Computed values

Compound  Space group  Case  Method  Remark  Result  measured
PdAuSn  I4mm  Cd substituting for Au, 1 in 9  DFT (r2SCAN)  -  electronic DOS in a window of about ±0.4 eV centered on the Fermi energy 0.363 states/eV per atom  -
tetragonal Mo<sub>2</sub>CoNi  P4/mmm  neutral vacant Ni site (Vac<sub>Ni</sub>), supercell size: 32 atoms  r2SCAN+rVV10  -  electronic DOS in a window of about ±0.4 eV centered on the Fermi energy 0.760 states/eV per atom; spin polarisation near the Fermi level 10.51 %; total spin magnetic moment of the cell 7.171 μB; highest spin moment of any atom 1.331 μB  -
trigonal ZrSnS<sub>3</sub>Te  P3m1  -  HSE12  -  electronic DOS in a window of about ±0.4 eV centered on the Fermi energy 0.085 states/eV per atom  -
tetragonal Sn<sub>2</sub>SiGe<sub>3</sub>  I-4m2  neutral Ge on the Sn site (Ge<sub>Sn</sub>), supercell size: 30 atoms  hybrid DFT (HSE06)  -  electronic DOS in a window of about ±0.4 eV centered on the Fermi energy 0.014 states/eV per atom  -
tetragonal Pt<sub>5</sub>GaBi  P4/mmm  As incorporated on the Bi sublattice (As<sub>Bi</sub>), on 1 of 4 sublattice sites  DFT (r2SCAN)  -  electronic DOS in a window of about ±0.4 eV centered on the Fermi energy 0.334 states/eV per atom  -
D03 Fe<sub>3</sub>Ga  -  -  optPBE-vdW  -  electronic DOS in a window of about ±0.4 eV centered on the Fermi energy 1.014 states/eV per atom; spin polarisation near the Fermi level -37.80 %; highest spin moment of any atom 2.394 μB  ordered moment = 2.18 μB (for Fe, 298 K, site D)
tetragonal SrCa<sub>2</sub>YPd  P4/mmm  neutral native Sr interstitial (Sr<sub>i</sub>), supercell size: 30 atoms  DFT (PBEsol)  -  electronic DOS in a window of about ±0.4 eV centered on the Fermi energy 1.048 states/eV per atom  -
monoclinic Pb<sub>3</sub>Sn<sub>2</sub>HgTe<sub>6</sub>  Pm  Ga incorporated on the Pb sublattice (Ga<sub>Pb</sub>) (site 2 of 3), on 1 of 6 sublattice sites  DFT (r2SCAN)  -  electronic DOS in a window of about ±0.4 eV centered on the Fermi energy 0.277 states/eV per atom  -
tetragonal TiW<sub>4</sub>Si<sub>10</sub>  I4/mmm  -  DFT (PBEsol)  -  electronic DOS in a window of about ±0.4 eV centered on the Fermi energy 0.204 states/eV per atom  -
tetragonal Pt<sub>5</sub>SiBi  P4/mmm  neutral Pt on the Bi site (Pt<sub>Bi</sub>), supercell size: 28 atoms  DFT (PBEsol)  doubtful: the average over energy may be far from the value at the Fermi level itself, and can even change the other way  electronic DOS in a window of about ±0.4 eV centered on the Fermi energy 0.488 states/eV per atom  -
orthorhombic SnGe<sub>11</sub>  C222  neutral native Ge interstitial (Ge<sub>i</sub>), supercell size: 24 atoms  hybrid DFT (HSE06)  -  electronic DOS in a window of about ±0.4 eV centered on the Fermi energy 0.255 states/eV per atom  -
LuGe  P21/m  -  SOGGA  -  electronic DOS in a window of about ±0.4 eV centered on the Fermi energy 0.433 states/eV per atom  -